We ran r2SCAN+rVV10 on bis(cyclopentadienyl)dihydridomolybdenum adsorbed on a full inhibitor layer of acetylacetone (enol) (bound by Hacac + OH* → C5H7O2* + H2O; 3.6 per nm²), less one molecule per cell, on amorphous Al2O3 with 7.2 OH per nm² (1.11 nm² cell) (remark: one patch of a glass that a learned potential made; the slab has a lower form) and found that its shortest distance from the molecule's H to an inhibitor's H is 2.16 Å, its height of the precursor's Mo above the undisturbed layer's top heavy atom is 1.5 Å and its net Bader charge of the adsorbed molecule is 0.02 e.

When gaseous Ni(CO)3(SMe2) (name: tricarbonyl(dimethyl sulfide)nickel) is calculated with binary-encounter-Bethe (BEB) theory on Hartree-Fock orbitals with an ωB97M-V threshold (remark: not checked against measurements; its ionization threshold is unsure; Hartree-Fock's electronic state may differ from DFT's), the total electron-impact ionization cross section at 50 eV is 16.2 Å², the total electron-impact ionization cross section at 70 eV is 18.3 Å², the total electron-impact ionization cross section at 100 eV is 18.9 Å², the total electron-impact ionization cross section at 200 eV is 16.6 Å², the total electron-impact ionization cross section at 500 eV is 10.6 Å² and the total electron-impact ionization cross section at 1000 eV is 6.70 Å².